Computed values

ordered Ga<sub>0.5</sub>Al<sub>0.5</sub>P<sub>0.5</sub>Sb<sub>0.5</sub>(11-20) slab (P3m1), film 8.2 angstroms in thickness by DFT (PBEsol) → avg. NN distance r<sub>NN</sub> 2.416 Å, z<sub>max</sub> − z<sub>min</sub> of the slab's atomic positions 7.278 Å, minimum atomic pair distance r<sub>min</sub> 2.319 Å
wilkmanite (Ni3Se4) (C2/m), (110) surface, 3.5 Å film by DFT (PBE) → avg. NN distance r<sub>NN</sub> 2.316 Å, z<sub>max</sub> − z<sub>min</sub> of the slab's atomic positions 2.399 Å, minimum atomic pair distance r<sub>min</sub> 2.308 Å
rock-salt lutetium mononitride(0 0 1) slab, film 11.7 angstroms in thickness by DFT (PBEsol) → avg. NN distance r<sub>NN</sub> 2.286 Å, z<sub>max</sub> − z<sub>min</sub> of the slab's atomic positions 9.278 Å, minimum atomic pair distance r<sub>min</sub> 2.266 Å
scandium antimonide, (001)-oriented film, thickness of about 12 Å, with substitution of the outermost Sc by Y by DFT (PBE) → avg. NN distance r<sub>NN</sub> 2.956 Å, thickness excluding van der Waals radii 9.428 Å, nearest-neighbour distance from a substitution site to the rest of the slab 2.961 Å
CsCl-type PdIn(1 1 0) slab, film 11.5 angstroms in thickness by DFT (PBEsol) → avg. NN distance r<sub>NN</sub> 2.753 Å, z<sub>max</sub> − z<sub>min</sub> of the slab's atomic positions 9.467 Å, minimum atomic pair distance r<sub>min</sub> 2.702 Å
InAlAsBi(11-20) slab (R3m), film 15.6 angstroms in thickness by DFT (r2SCAN) → avg. NN distance r<sub>NN</sub> 2.568 Å, z<sub>max</sub> − z<sub>min</sub> of the slab's atomic positions 14.07 Å, minimum atomic pair distance r<sub>min</sub> 2.411 Å
LiInO2 (I41/amd), (110) surface, 7.7 Å film by DFT (r2SCAN) → avg. NN distance r<sub>NN</sub> 2.037 Å, z<sub>max</sub> − z<sub>min</sub> of the slab's atomic positions 6.064 Å, minimum atomic pair distance r<sub>min</sub> 1.915 Å
PdNiGeSi(0 1 0) slab (Pmc2<sub>1</sub>), film 5.9 angstroms in thickness by DFT-LDA → avg. NN distance r<sub>NN</sub> 2.327 Å, z<sub>max</sub> − z<sub>min</sub> of the slab's atomic positions 4.593 Å, minimum atomic pair distance r<sub>min</sub> 2.298 Å
digold trisulfide(0 1 0) slab (Fdd2), film 10.8 angstroms in thickness by DFT (PBE) → avg. NN distance r<sub>NN</sub> 2.351 Å, z<sub>max</sub> − z<sub>min</sub> of the slab's atomic positions 10.36 Å, minimum atomic pair distance r<sub>min</sub> 2.224 Å
nickel diarsenide, (111)-oriented film, thickness of about 10 Å, with substitution of the outermost As by Sb by DFT (PBE) → avg. NN distance r<sub>NN</sub> 2.541 Å, thickness excluding van der Waals radii 9.015 Å, nearest-neighbour distance from a substitution site to the rest of the slab 2.674 Å
CsRbSnBr6 (F-43m), (110) surface, 3.9 Å film by DFT (PBE) → avg. NN distance r<sub>NN</sub> 2.867 Å, z<sub>max</sub> − z<sub>min</sub> of the slab's atomic positions 3.765 Å, minimum atomic pair distance r<sub>min</sub> 2.658 Å
FeCoTe2 (P-4m2), sheet, 2 layers by rev-vdW-DF2 (remark: doubtful) → avg. NN distance r<sub>NN</sub> 2.464 Å, thickness excluding van der Waals radii 9.134 Å, mean spacing of neighbouring layers 5.971 Å
HfO2 (Pca21), (100) surface, 5.3 Å film by DFT (PBE) → avg. NN distance r<sub>NN</sub> 1.999 Å, z<sub>max</sub> − z<sub>min</sub> of the slab's atomic positions 4.550 Å, minimum atomic pair distance r<sub>min</sub> 1.982 Å
ordered NiSe<sub>0.5</sub>Te<sub>0.5</sub> (P4mm), two-dimensional crystal, 2 layers thick by PBE+D3(BJ) → avg. NN distance r<sub>NN</sub> 2.397 Å, thickness excluding van der Waals radii 8.694 Å, mean spacing of neighbouring layers 5.437 Å
C40 chromium disilicide(0001) slab, film 10.5 angstroms in thickness by DFT (r2SCAN) → avg. NN distance r<sub>NN</sub> 2.396 Å, z<sub>max</sub> − z<sub>min</sub> of the slab's atomic positions 8.509 Å, minimum atomic pair distance r<sub>min</sub> 2.334 Å
copper(II) oxide(1 0 1) slab (P4<sub>2</sub>/mmc), film 15.1 angstroms in thickness by DFT (r2SCAN) → avg. NN distance r<sub>NN</sub> 1.896 Å, z<sub>max</sub> − z<sub>min</sub> of the slab's atomic positions 13.62 Å, minimum atomic pair distance r<sub>min</sub> 1.831 Å
CaCu<sub>2</sub>ZrSn<sub>2</sub>(11-20) slab (R3m), film 6.7 angstroms in thickness by DFT (PBE) → avg. NN distance r<sub>NN</sub> 2.692 Å, z<sub>max</sub> − z<sub>min</sub> of the slab's atomic positions 4.936 Å, minimum atomic pair distance r<sub>min</sub> 2.615 Å
niobium diarsenide(1 0 0) slab (C2/m), film 16.2 angstroms in thickness by DFT-LDA → avg. NN distance r<sub>NN</sub> 2.587 Å, z<sub>max</sub> − z<sub>min</sub> of the slab's atomic positions 14.46 Å, minimum atomic pair distance r<sub>min</sub> 2.454 Å
rhombohedral BiAlO<sub>3</sub>(11-20) slab (R3c), film 8.0 angstroms in thickness by DFT (PBEsol) → avg. NN distance r<sub>NN</sub> 1.929 Å, z<sub>max</sub> − z<sub>min</sub> of the slab's atomic positions 7.395 Å, minimum atomic pair distance r<sub>min</sub> 1.785 Å
hcp Cu (P63/mmc), (10-10) surface, 8.7 Å film by DFT (PBEsol) → avg. NN distance r<sub>NN</sub> 2.486 Å, z<sub>max</sub> − z<sub>min</sub> of the slab's atomic positions 7.134 Å, minimum atomic pair distance r<sub>min</sub> 2.462 Å
GeSi2C2Sn (P3m1), (11-20) surface, 5.2 Å film by DFT-LDA → avg. NN distance r<sub>NN</sub> 1.953 Å, z<sub>max</sub> − z<sub>min</sub> of the slab's atomic positions 4.797 Å, minimum atomic pair distance r<sub>min</sub> 1.628 Å
WO2Cl2 (Pmc21), sheet, 2 layers by rev-vdW-DF2 → avg. NN distance r<sub>NN</sub> 1.997 Å, thickness excluding van der Waals radii 12.62 Å, mean spacing of neighbouring layers 8.056 Å
Ga<sub>2</sub>AlAsSb<sub>2</sub>(0 1 0) slab (Imm2), film 8.6 angstroms in thickness by DFT (PBE) → avg. NN distance r<sub>NN</sub> 2.582 Å, z<sub>max</sub> − z<sub>min</sub> of the slab's atomic positions 7.085 Å, minimum atomic pair distance r<sub>min</sub> 2.475 Å
NiZn, (110)-oriented film, thickness of about 8 Å, with substitution of the outermost Zn by Pt by DFT (PBE) → avg. NN distance r<sub>NN</sub> 2.502 Å, thickness excluding van der Waals radii 5.877 Å, nearest-neighbour distance from a substitution site to the rest of the slab 2.528 Å
Mn<sub>3</sub>Ge(0001) slab (P6<sub>3</sub>/mmc), film 8.2 angstroms in thickness by DFT (PBEsol) → avg. NN distance r<sub>NN</sub> 2.463 Å, z<sub>max</sub> − z<sub>min</sub> of the slab's atomic positions 6.505 Å, minimum atomic pair distance r<sub>min</sub> 2.439 Å
trirutile iron tellurate(0 0 1) slab, film 13.4 angstroms in thickness by DFT (PBE) (remark: not the ground state) → avg. NN distance r<sub>NN</sub> 1.900 Å, z<sub>max</sub> − z<sub>min</sub> of the slab's atomic positions 11.83 Å, minimum atomic pair distance r<sub>min</sub> 1.839 Å
BiSbTe<sub>3</sub> (C2/m), two-dimensional crystal, 1 ML by PBE+D3(BJ) → avg. NN distance r<sub>NN</sub> 3.032 Å, thickness excluding van der Waals radii 7.529 Å, cell length a 4.282 Å, lattice parameter b 7.437 Å
Ti<sub>2</sub>MoSi<sub>6</sub>(0 0 1) slab (C222), film 6.5 angstroms in thickness by DFT (r2SCAN) → avg. NN distance r<sub>NN</sub> 2.554 Å, z<sub>max</sub> − z<sub>min</sub> of the slab's atomic positions 4.396 Å, minimum atomic pair distance r<sub>min</sub> 2.539 Å
In<sub>3</sub>AsSb<sub>2</sub>(1 0 0) slab (I-4m2), film 4.5 angstroms in thickness by DFT (r2SCAN) → avg. NN distance r<sub>NN</sub> 2.703 Å, z<sub>max</sub> − z<sub>min</sub> of the slab's atomic positions 3.285 Å, minimum atomic pair distance r<sub>min</sub> 2.585 Å
ordered Mg<sub>0.5</sub>Zn<sub>0.5</sub>O(11-20) slab (R3m), film 4.9 angstroms in thickness by DFT (PBE) → avg. NN distance r<sub>NN</sub> 1.905 Å, z<sub>max</sub> − z<sub>min</sub> of the slab's atomic positions 3.272 Å, minimum atomic pair distance r<sub>min</sub> 1.864 Å
TiTa<sub>2</sub>Ru<sub>3</sub>(1 0 1) slab (P4/mmm), film 5.8 angstroms in thickness by DFT (PBEsol) → avg. NN distance r<sub>NN</sub> 2.508 Å, z<sub>max</sub> − z<sub>min</sub> of the slab's atomic positions 4.695 Å, minimum atomic pair distance r<sub>min</sub> 2.467 Å
GaAlS<sub>3</sub>(0 1 0) slab (C2/m), film 5.4 angstroms in thickness by DFT (PBEsol) (remark: doubtful: the cells may differ in a second way, such as a distortion that only some of them made, so their differences needn't come from the stated change) → avg. NN distance r<sub>NN</sub> 2.239 Å, z<sub>max</sub> − z<sub>min</sub> of the slab's atomic positions 6.315 Å, minimum atomic pair distance r<sub>min</sub> 2.199 Å